Calculated properties

With r²SCAN, we obtain for a (010) film of silver cobalt nickel fluoride AgCo2NiF8 (≈10-Å-thick layer with the outermost F substituted by Cl, indices in the ordered crystal's lattice basis) an electronic density of states near the Fermi level (within about 0.2 eV) of 0.291 states/eV per atom, a spin polarization around the Fermi energy of -92.86 % and a largest local spin magnetic moment μ_spin of 2.926 Bohr magnetons. With r²SCAN, we obtain for Bi at the P position (6-fold site) in tungsten phosphide WP2 (space group C2/m) (1/24 substitution) an electronic density of states near the Fermi level (within about 0.4 eV) of 0.321 states/eV per atom. Calculations on a neutral Se-on-Te antisite defect (next to 4 Cd) in HgCd5Se4Te2 (space group Cm) (vs. pure elements, 36 atoms/cell) with PBEsol yield a defect formation enthalpy ΔH_f of -0.4 eV. Calculations on Zr substituting for Pt (site 2 of 2) in D022 VPt3 (space group I4/mmm) (1 in 27) with HSE06 yield an electronic density of states near the Fermi level (within about 0.4 eV) of 0.520 states/eV per atom, a spin polarization around the Fermi energy of 29.57 %, a total magnetic moment per cell of 13.79 Bohr magnetons and a largest local spin magnetic moment μ_spin of 1.901 Bohr magnetons. With HSE06, we obtain for a sheet of zirconium tantalum selenide Zr3TaSe8 an electronic density of states near the Fermi level (within about 0.4 eV) of 0.275 states/eV per atom. With PBEsol, we obtain for SnMoO4 (space group I41md) (remark: not the ground state) a bulk modulus B_0 of 217 GPa. Calculations on the (001) surface plane of vanadium titanium oxide V2TiO5 (space group Cmcm) (t_film = 14.6 Å) with HISS yield a net spin moment of 0.5 μ_B/atom. Calculations on Pb at the In position (site 1 of 2) in zinc indium manganese oxide ZnIn2MnO6 (space group R3) (1/8 substitution) with DD-r²SCANH yield a theoretical E_LUMO − E_HOMO of 1.404 eV, a total magnetic moment per cell of 11 Bohr magnetons and a largest local spin magnetic moment μ_spin of 2.787 Bohr magnetons. With HSE06+D3(BJ), we obtain for SiS (space group Cmc21) a theoretical band gap of 0.7 eV. Calculations on a sheet of PbGeI4 (space group C2/m) (1 layer thick) with HSE06+BSE yield an E_B of the lowest-lying direct exciton of 0.841 eV and an optical gap (lowest bright exciton) of 2.700 eV. Calculations on a neutral K vacancy (10-fold site) in K3OBr (space group P4/mbm) (30-atom cell) with PBEsol yield a total magnetic moment per cell of 1 Bohr magnetons and a largest local spin magnetic moment μ_spin of 0.237 Bohr magnetons. With r²SCAN, we obtain for Re at the W position in lutetium tungsten oxide LuWO4 (space group P2/c) (1/4 substitution) a total magnetic moment per cell of 1 Bohr magnetons.